| Crystal | Method | Heat of formation [eV atom⁻¹] | measured |
|---|---|---|---|
| tetragonal WSi$_{2}$ | GGA-PBE | -0.34 | formation enthalpy -92 kJ/mol, or -0.318 eV/atom (MoSi2-type, C11b, 298 K) |